Computed values

Q: What does r2SCAN+rVV10 give for an isolated slab with 8 metal-atom layers built from bulk ferroelectric Pca21 HfO2 in the (011) orientation (polar c axis, +1.5% in-plane biaxial strain, unpassivated) (remark: not checked against measurements; it may have no barrier to the lower form; only metastable)?
A: The effective coordination number in cation layer 7 (counted from the polarization's positive face) is 5.9 and the effective coordination number in cation layer 8 (counted from the polarization's positive face) is 5.2.

Task: estimate the r2SCAN+rVV10 result for a freestanding (112)-oriented tetragonal Hf0.5Zr0.5O2 (P42/nmc) thin film with a thickness of 8 cation layers (indexed using lattice parameters 3.6, 3.6 and 5.2 Å, Hf planes alternating with Zr planes, 1 O-to-NH exchange(s) per 37 Å² on each of the two surfaces) (remark: not checked against measurements; it may have no barrier to the lower form; sensitive to the arrangement of H; only metastable).
Answer: effective coordination number in cation layer 7 (counted from the face with the higher vacuum level) 6.3 and effective coordination number in cation layer 8 (counted from the face with the higher vacuum level) 5.4

Task: estimate the r2SCAN+rVV10 result for a freestanding (112)-oriented tetragonal ZrO2 (P42/nmc) thin film with a thickness of 8 cation layers (orientation given for a 3.6 × 3.6 × 5.2 Å bulk cell, each surface carrying 1 adsorbed HCl per 37 Å²) (remark: not checked against measurements; it may have no barrier to the lower form; sensitive to the arrangement of H; only metastable).
Answer: effective coordination number in cation layer 7 (counted from the face with the higher vacuum level) 6.0 and effective coordination number in cation layer 8 (counted from the face with the higher vacuum level) 5.6